{"compound": "tetragonal CoPt", "space_group": "P4/nmm", "system": "(100) surface, film thickness 10.7 Å", "method": "hybrid DFT (HSE06)", "work function φ [eV]": 4.73}
{"compound": "YAl", "system": "(001) surface slab, ~11 Å thick", "method": "HISS", "DOS within ~0.2 eV of E_F [states/eV per atom]": 0.602}
{"compound": "orthorhombic ordered Sn₀.₁₂₅Ge₀.₈₇₅", "space_group": "Imm2", "system": "silicon atom occupying a germanium lattice site (SiGe) (site 7 of 7), 1-in-28 replacement", "method": "hybrid DFT (HSE06)", "DOS within ~0.4 eV of E_F [states/eV per atom]": 0.031}
{"compound": "tetragonal Y₂MnPt₃Si₄", "space_group": "P-4m2", "system": "neutral platinum vacancy (VPt) (4-fold site), 30-atom simulation cell, with respect to the elemental phases", "method": "DFT-PBEsol", "formation energy E_f [eV]": 3.35}